DFT results

Calculations on barium titanium oxide (BaTiO$_{3}$) in P2$_{1}$/m with PBEsol (remark: doubtful) yield an electron effective mass m* of 2.42 m₀. As measured, BaTiO3 (phase not stated) has an electron mass of 10 m_e (smallest effective mass, slightly oxygen-deficient).